1. 2H-niobium disulphide (P63/mmc), bromine incorporated on the sulfur sublattice (Br_S), dopant: Br, 6.25%: r2SCAN+rVV10 lattice parameter a 3.345 angstrom, lattice constant c 12.19 angstrom, mean distance between the dopant and its 3 nearest neighbours 2.701 angstrom, relative variation of the volume per atom 1.665 %
2. CF2N2Sr2 (P-3m1), (11-20) surface, film thickness 6.0 Å: DFT-LDA IP 4.13 eV
3. As2SSc8Se5 (Immm): r2SCAN meta-GGA DOS near E_F (about ±0.4 eV) 0.516 states/eV per atom, mixing energy relative to Sc4AsSe3 and Sc4AsS3 in the Cmmm structure 11.88 meV per atom
4. CdO3SnZn (P21/m): r2SCAN meta-GGA (remark: doubtful) reciprocal of the direction-averaged inverse hole effective mass 0.945 m_e